According to r²SCANh, Ga7BiAg16B8O32 (I-4) has a density of 6.86 g cm⁻³.